First-principles data

Calculations on SrZrPbO5 (P-1) with r2SCAN meta-GGA (remark: doubtful) yield an orientationally averaged effective hole mass (harmonic average) of 2.945 m0.
Calculations on CsZnInF6 (P312) with DFT (PBEsol) (remark: doubtful) yield an orientationally averaged effective hole mass (harmonic average) of 5.749 m0.
With TM, we obtain for RbCsAg2Au2P2 (C2) an orientationally averaged effective hole mass (harmonic average) of 0.242 m0 and an energy relative to the composition-weighted average of RbCsAu4P2 and RbCsAg4P2 in their I-4m2 forms of -9.064 meV atom⁻¹.
With r2SCAN meta-GGA, we obtain for Ga2B2AsPSb2 (C2) an orientationally averaged effective hole mass (harmonic average) of 0.165 m0, a highest Gamma-point phonon wavenumber of the calculated cell of 624.5 cm-1 and an energy relative to the composition-weighted average of GaBPSb and GaBAsSb in their I212121 forms of -3.262 meV atom⁻¹.
Calculations on CsNaCdS2 (P3m1) with HLE17 (remark: doubtful) yield an orientationally averaged effective hole mass (harmonic average) of 1.567 m0.
Calculations on SiSe2 (I-42d) with WC (remark: doubtful) yield an orientationally averaged effective hole mass (harmonic average) of 0.473 m0.
Calculations on InAlB2As4 (Pmm2) with r2SCAN meta-GGA (remark: doubtful) yield an orientationally averaged effective hole mass (harmonic average) of 0.182 m0.
Calculations on SrCaS4 (P2/c) with DFT-LDA yield an orientationally averaged effective hole mass (harmonic average) of 0.547 m0.
Calculations on Ca4As2ClI (R-3m) with r2SCAN meta-GGA yield an orientationally averaged effective hole mass (harmonic average) of 0.661 m0.
Calculations on Na2Mg2PSb (P4mm) with DFT (PBEsol) yield an orientationally averaged effective hole mass (harmonic average) of 0.465 m0, an isotropic shear modulus μ (Hill approximation) of 19.55 GPa, a VRH Young's modulus of 49.08 GPa, a C11 of 74.87 GPa and a C12 of 6.93 GPa.
With DFT (PBEsol), we obtain for Rb2SCl4IBr (I4mm) (remark: doubtful) an orientationally averaged effective hole mass (harmonic average) of 1.107 m0.
With r2SCAN meta-GGA, we obtain for Cs2Li2Cd2Te3Se (C2) an orientationally averaged effective hole mass (harmonic average) of 0.635 m0, a highest Gamma-point phonon wavenumber of the calculated cell of 303.4 cm-1 and an energy relative to the composition-weighted average of CsLiCdTe2 and CsLiCdSe2 in their I-4m2 forms of 7.066 meV atom⁻¹.
With DFT (PBEsol), we obtain for ScGa4N5 (I-4m2) an orientationally averaged effective hole mass (harmonic average) of 0.728 m0, an isotropic shear modulus μ (Hill approximation) of 74.63 GPa, a VRH Young's modulus of 196.3 GPa, a C11 of 328.6 GPa and a C12 of 59.76 GPa.
Calculations on InGa5Al2P8 (R3m) with r2SCAN meta-GGA yield an orientationally averaged effective hole mass (harmonic average) of 0.376 m0.
Calculations on Ba6SeSTe4 (C2/m) with r2SCAN meta-GGA yield an orientationally averaged effective hole mass (harmonic average) of 0.498 m0.
Calculations on Cd3Al2GaSb3Te3 (Cm) with r2SCAN meta-GGA yield an orientationally averaged effective hole mass (harmonic average) of 0.164 m0 and an energy relative to the composition-weighted average of CdAlSbTe and CdGaSbTe in their R3m forms of 0.853 meV atom⁻¹.
With r2SCAN meta-GGA, we obtain for Na3Ca3AsSb2 (P-62m) an orientationally averaged effective hole mass (harmonic average) of 0.330 m0.
With DFT (PBEsol), we obtain for Rb2NaInCl4 (P2/m) an orientationally averaged effective hole mass (harmonic average) of 1.378 m0, an isotropic shear modulus μ (Hill approximation) of 8.41 GPa, a VRH Young's modulus of 22.09 GPa, an isotropic Poisson ratio (VRH) of 0.313 and a longitudinal wave velocity of the polycrystalline aggregate of 3.187 km s⁻¹.
With DFT-LDA, we obtain for CdIn2SiAs2P2 (Fmm2) an orientationally averaged effective hole mass (harmonic average) of 0.134 m0, a highest Gamma-point phonon wavenumber of the calculated cell of 444.4 cm-1 and an energy relative to the composition-weighted average of CdIn2SiAs4 and CdIn2SiP4 in their I-42m forms of 5.656 meV atom⁻¹.
With r2SCAN+D3(BJ), we obtain for ScSiSe3 (R-3) (remark: doubtful: two programs disagree under rVV10) an orientationally averaged effective hole mass (harmonic average) of 2.196 m0.
Calculations on InGaAl3P5 (R3m) with r2SCAN+D3(BJ) yield an orientationally averaged effective hole mass (harmonic average) of 0.360 m0.
Calculations on AsSb3STe5 (R3m) with DFT-LDA (remark: doubtful: the gap is so narrow that the bands may be inverted) yield an orientationally averaged effective hole mass (harmonic average) of 0.064 m0.
With DFT (PBEsol), we obtain for GaAl2B2N5 (Cm) (remark: doubtful) an orientationally averaged effective hole mass (harmonic average) of 0.830 m0.
With r2SCAN meta-GGA, we obtain for Na2WO2F4 (C2/m) (remark: doubtful) an orientationally averaged effective hole mass (harmonic average) of 2.926 m0.
Calculations on Pb4SSeTe2 (R3m) with r2SCAN meta-GGA yield an orientationally averaged effective hole mass (harmonic average) of 0.145 m0.
Calculations on BeZnGe2As4 (I-4) with vdW-DF3-opt2 yield an orientationally averaged effective hole mass (harmonic average) of 0.100 m0.
Calculations on TiAs2O6Br2 (P-3) with r2SCAN+D3(BJ) (remark: doubtful) yield an orientationally averaged effective hole mass (harmonic average) of 2.749 m0.
Calculations on MgCdO2 (R3m) with mBJ (remark: doubtful) yield an orientationally averaged effective hole mass (harmonic average) of 1.408 m0.
With rev-vdW-DF2, we obtain for Ca2SnS3 (Immm) (remark: doubtful: the cell's symmetry or starting geometry may have kept it from a lower structure) an orientationally averaged effective hole mass (harmonic average) of 0.317 m0.
Calculations on Fr2CaTe2 (Ibam) with r2SCAN meta-GGA yield an orientationally averaged effective hole mass (harmonic average) of 1.082 m0.
Calculations on Mg4AsSe2Cl (I4/mmm) with r2SCAN+rVV10 yield an orientationally averaged effective hole mass (harmonic average) of 0.564 m0.
With r2SCAN meta-GGA, we obtain for FrRbAg2Te2 (P-3m1) an orientationally averaged effective hole mass (harmonic average) of 0.180 m0.